Computed values

compound  case  functional  remark  minimum adsorbate–surface Mo–Mo distance [angstrom]
bare Mo(110)  MoO2Cl2 adsorbed on a full inhibitor layer of pyrrole (bound by pyrrole → C4H4N* + ½ H2; 4.6 per nm²), less one molecule per cell,, 1.54 nm² cell  r2SCAN+rVV10  the inhibitors move aside, over an unknown barrier  2.60